Computed values

SrZnI<sub>4</sub> in Pnma, orthorhombic by r²SCAN+rVV10 → D<sub>calc</sub> 4.33 g/cc, decomposition energy ΔE<sub>d</sub> (compound minus competing phases) 49 meV per atom, E<sub>coh</sub> 2.81 eV atom⁻¹